First-principles data

SrMg3TiN4 in I41/a, Li on Sr's site by DD-RSH-CAM (remark: further charges may be stable) → transition level above valence band (0/-1) 0.74 eV, transition level below conduction band (0/-1) 3.33 eV
Sr2Zn2O2SeS in P3m1, N on S's site by HSE (remark: further charges may be stable) → transition level above valence band (0/-1) 0.79 eV, transition level below conduction band (0/-1) 2.31 eV
(10-10)-oriented IrO6SrTe surface in P312, top layer Te, then 2 O by r²SCAN → work function 4.93 eV
(11-20)-oriented ordered ZnTe0.25Se0.75 surface in R3m, top layer Zn4TeSe3, then Zn4TeSe3, from the bulk band edges by r2SCAN+rVV10 → ionization potential 5.19 eV
(2 1 0)-oriented orthorhombic GeMnNi surface in Pnma, top layer Ge, then Mn by r²SCAN → surface energy 1.34 J/m²
TiSi2O6 in C2/c, Ti on Si's site, in the growth that favours it most by r2SCAN with HSE06 band edges → formation energy with Fermi level at valence band top (charge +3) -0.30 eV, formation energy with Fermi level at valence band top (charge 0) 0.87 eV
Ni2GeSi in P21/m, (100) surface, ending in Ge over Ni by r²SCAN → work function 4.71 eV
Cu2CdSnSe2S2 in C2, Cd vacancy, in the growth that favours it most by r2SCAN with HSE06 band edges → formation energy with Fermi level at valence band top (charge 0) 1.98 eV, formation energy with Fermi level at valence band top (charge -1) 2.09 eV, formation energy with Fermi level at valence band top (charge -2) 2.27 eV
3R-molybdenum(IV) telluride, Fe incorporated on the Mo sublattice (FeMo) by r2SCAN+rVV10 with HSE06 band edges → zero phonon line (hole capture at charge -1) 0.65 eV, relaxation energy (hole capture at charge -1) 0.06 eV, emission peak if radiative (hole capture at charge -1) 0.60 eV, emission width at 300 K (hole capture at charge -1) 0.13 eV
(1 -2 0)-oriented ordered In0.7Ga0.3 surface in P-1, top layer In7Ga3, then In7Ga3 by r²SCAN → surface energy 0.41 J/m²
Ca[B(OH)4]2 in P-1 by HSE → calculated layer band gap 6.13 eV
SnO (stannous oxide) in Pmn21, vacancy on the O sublattice (VO) by HSE (remark: further charges may be stable) → transition level above valence band (+2/+1) 0.64 eV, transition level below conduction band (+2/+1) 1.44 eV, transition level above valence band (+1/0) 0.77 eV, transition level below conduction band (+1/0) 1.31 eV
rock-salt MnTe in Fm-3m, (100) surface, ending in MnTe over MnTe by r2SCAN+rVV10 → empty surface states below conduction bottom 0.26 eV, tensile surface stress averaged over directions 1.4 N/m
As3SbSe6 in P21/m by r2SCAN+rVV10 → energy above hull 27 meV/atom, cohesive energy 2.97 eV/atom, density 5.31 g/cm³, formation energy with spin-orbit coupling -0.145 eV/atom
LaxBi1−xVO4 (x = 0.5) in I41/amd, random mixed crystal by HSE → calculated band gap with spin-orbit coupling 4.18 eV
(1 1 0)-oriented B2CsO6Ta surface in Pmn21, top layer BO2, then 2 O, from the bulk band edges by HSE → ionization potential 7.03 eV
SnGeTe2 in Pnma by r2SCAN+rVV10 → layer step in vacuum level 0.17 eV, layer thickness between outermost nuclei 2.05 Å, layer spacing in the crystal 5.00 Å, shortest contact between layers 3.57 Å
(0 1 0)-oriented Au2Mg surface in Cmcm, top layer a half-occupied layer of Au, then Au by r²SCAN → work function 4.52 eV
CoMn4O8 in C2/m by r2SCAN+U → net magnetic moment 1.15 μB per atom
AlCo3Mn2 in Cmmm, neutral vacancy on the Mn sublattice (VMn), Mn-rich by r²SCAN (remark: ends as Co on Mn's site beside a vacancy of Co) → unrelaxed formation energy 3.98 eV, change of net moment 3.2 μB
(10-11)-oriented Ag3F8Pd surface in R-3m, top layer 2 F, then F by r²SCAN → work function 8.25 eV
benitoite-type KMgO9P3, Li incorporated on the Mg sublattice (LiMg) by r2SCAN with HSE06 band edges (remark: further charges may be stable) → unpaired electrons (charge 0) 1, unpaired electrons (charge -1) 0.00
clinopyroxene MgGeO3 in C2/c, Sb on Ge's site by r2SCAN with HSE06 band edges → unpaired electrons (charge +1) 0.00, unpaired electrons (charge 0) 1, unpaired electrons (charge -1) 0.00
β-Ga2O3 in C2/m, Zr on Ga's site next to interstitial H by HSE → transition level above valence band (+2/0) 3.80 eV, transition level below conduction band (+2/0) 0.38 eV